Simulation summary

compound  symmetry  system  method  electronic density of states near the Fermi level (within about 0.2 eV) [states/eV per atom]
MgAg2SbS4  I-42m  on the lattice of MgCu2SbS4  vdW-DF3-opt1  0.332